Simulation summary

With rev-vdW-DF2, we obtain for CH3C(CH3)CH3* on N/Ti-terminated TiN(100) (remark: this method missed its lab check) a formation energy w.r.t. CH4(g) + H2(g) of 2.32 eV.